Simulation summary

compound  case  functional  remark  vertical ionisation energy (VIE) [eV]  adiabatic IE [eV]  vertical electron affinity (VEA) [eV]  adiabatic electron affinity (AEA) [eV]  anion vertical electron detachment energy (VEDE) [eV]
gaseous NbBr4  name: niobium tetrabromide  CCSD(T)//ωB97X-D3(BJ)  not checked against measurements  7.51  7.43  2.36  2.77  2.97